Computed values

| formula | symmetry | system | functional | result |
|---|---|---|---|---|
| hexagonal GaNiZr4N2 | P-6m2, hexagonal | biaxial ε_∥ = +1.5%, (0001) plane | PBEsol+DMFT | largest screened d-shell local moment in the paramagnetic phase 0.060 μ_B; largest instantaneous d-shell magnetic moment 1.032 μ_B; quasiparticle mass enhancement 1.042 |
| tetragonal AgMnSc2C | P4/mmm, tetragonal | [001]–[110] shear strain: +1.5% | PBEsol+DMFT | largest screened d-shell local moment in the paramagnetic phase 2.527 μ_B; largest instantaneous d-shell magnetic moment 2.959 μ_B |
| trigonal NbSn2Se2Te4 | P3m1, trigonal | - | PBEsol+DMFT | largest screened d-shell local moment in the paramagnetic phase 0.278 μ_B; largest instantaneous d-shell magnetic moment 1.791 μ_B; quasiparticle mass enhancement 1.128 |
| monoclinic V2CdSe4 | C2/m, monoclinic | - | PBEsol+DMFT | largest screened d-shell local moment in the paramagnetic phase 0.931 μ_B; largest instantaneous d-shell magnetic moment 2.034 μ_B; quasiparticle mass enhancement 2.075 |
| tetragonal Ga5FeOs4 | P4/mmm, tetragonal | biaxial ε_∥ = -1.6%, (110) plane | PBEsol+DMFT | largest screened d-shell local moment in the paramagnetic phase 0.833 μ_B; largest instantaneous d-shell magnetic moment 1.893 μ_B; quasiparticle mass enhancement 1.357 |
| cubic CoMn | Pm-3m, cubic | uniaxially strained by +3% along [001] | PBEsol+DMFT | largest screened d-shell local moment in the paramagnetic phase 3.130 μ_B; largest instantaneous d-shell magnetic moment 3.388 μ_B |
| triclinic C11H15CuCl2N2O2 | P1, triclinic | lattice fixed to that of C11H15AuCl2N2O2 | PBEsol+DMFT | largest screened d-shell local moment in the paramagnetic phase 0.044 μ_B; largest instantaneous d-shell magnetic moment 0.741 μ_B |
| tetragonal BiTi2AlO6 | I4mm, tetragonal | - | PBEsol+DMFT | largest screened d-shell local moment in the paramagnetic phase 0.966 μ_B; largest instantaneous d-shell magnetic moment 1.414 μ_B |
| orthorhombic MoVTaZrS8 | Pmm2, orthorhombic | - | PBEsol+DMFT | largest screened d-shell local moment in the paramagnetic phase 0.826 μ_B; largest instantaneous d-shell magnetic moment 1.887 μ_B; quasiparticle mass enhancement 1.653 |
| tetragonal Ga2Co2Ir2TiHf | P-4m2, tetragonal | lattice fixed to that of HfMnIr2Co2Ga2 | PBEsol+DMFT | largest screened d-shell local moment in the paramagnetic phase 0.639 μ_B; largest instantaneous d-shell magnetic moment 1.534 μ_B; quasiparticle mass enhancement 1.993 |
| Mn2B2Ga | Cmmm | - | PBEsol+DMFT | largest screened d-shell local moment in the paramagnetic phase 0.560 μ_B; largest instantaneous d-shell magnetic moment 1.927 μ_B; quasiparticle mass enhancement 1.707 |
| tetragonal InFe2Ti | P4/mmm, tetragonal | - | PBEsol+DMFT | largest screened d-shell local moment in the paramagnetic phase 0.662 μ_B; largest instantaneous d-shell magnetic moment 1.838 μ_B; quasiparticle mass enhancement 1.942 |